pristine Pt(111), surface Pt atom (bonded to 9 Pt, and to O of the adsorbate; 0.1 Å above the adsorbate-free surface's top heavy atom; one of 5 alike) beside the adsorbed product of the step RuO4 → RuO3* + O*, coverage 0.94 per nm² / r2SCAN ΔSCF on r2SCAN+rVV10 geometries (remark: its lab check passed, but had no case like this; the program warned about the relaxation's electronic state; the product may have lower forms) / core-level Pt 4f7/2 binding energy (from the Fermi level, calibrated to one measured line): 71.29 eV / core-level Pt 4f7/2 binding-energy shift (relative to the substrate's own line): 0.23 eV / initial-state part of the Pt 4f7/2 shift (relative to the substrate's own line): 0.10 eV / final-state (screening) part of the Pt 4f7/2 shift (relative to the substrate's own line): 0.13 eV